First-principles data

When SnGe [Pmma] (-1.6% uniaxial strain along [100]) is calculated with DFT-PBE (remark: doubtful), the D(E) averaged from about 0.2 eV below to about 0.2 eV above EF is 0.089 states/eV per atom. We ran rVV10 on YPbPS [P4/mmm] and found that its calculated band-gap energy is 0.00 eV.